Calculated properties

HSE run on BaYBi (I4/mmm) finished: average DOS within approximately ±0.2 eV of the Fermi level = 0.859 states/eV per atom
DFT-LDA run on Pd8SbP2 (C2/m) (remark: doubtful: it includes the strain energy of another functional's geometry) finished: formation energy = -0.49 eV/atom
WC run on infinite-layer LaNiO2 finished: average DOS within approximately ±0.2 eV of the Fermi level = 0.321 states/eV per atom, average vF = 4.683 10⁵ m/s, spin polarisation in the vicinity of the Fermi level = -8.73 %, largest local spin magnetic moment μ_spin = 0.102 μB
r²SCAN run on W2Ga3 (P-1) finished: average DOS within approximately ±0.2 eV of the Fermi level = 0.463 states/eV per atom
r²SCAN run on Cu4Ag2PdIn3Sn2 (Pm) finished: average DOS within approximately ±0.4 eV of the Fermi level = 0.341 states/eV per atom
r²SCAN run on delafossite InAgO2 (R-3m), +1.12% shear strain between [1-100] and [11-20] (remark: doubtful) finished: directionally averaged hole effective mass (harmonic mean) = 1.049 m_0
MACE-MPA-0 (machine-learned potential) run on AlSe, ultrathin sheet, -1% in-plane biaxial strain (remark: without LO-TO splitting) finished: highest-frequency Γ mode without LO–TO splitting = 424 1/cm
MS-B86bl run on fcc Fe, ε_[110] = -1.5%, uniaxial finished: average DOS within approximately ±0.2 eV of the Fermi level = 0.906 states/eV per atom, average vF = 4.126 10⁵ m/s, spin polarisation in the vicinity of the Fermi level = -52.44 %, largest local spin magnetic moment μ_spin = 2.650 μB, ΔE vs. the undeformed cell = -32.48 meV/atom, uniaxial stress (tension positive) = 9.332 GPa; vs measured: unstrained Fe (γ, Fm-3m): ordered moment = 0.7 μB (for Fe, neutron diffraction)